DFT results

1. In2Ir3V [P4/mmm, No. 123], (101) slab, 11.2 Å film: GGA-PBEsol surface energy 2.0 J/m2
2. Bi4SnSc5 [I4/m, No. 87]: r2SCAN+SOC density of states within about 0.4 eV of the Fermi level 0.312 states/eV per atom